Simulation summary

formula	system	method	bond length d(Pt-H) [Å]	shortest Pt-Pt bond distance [Å]	d_max(Pt–Pt) [Å]
bare Pt(111)	surface Pt atom (bonded to H and 9 Pt; level with the adsorbate-free surface's top heavy atom; one of 3 alike) beside adsorbed atomic H, coverage 0.94 per nm²	r2SCAN+rVV10	1.85	2.74	2.85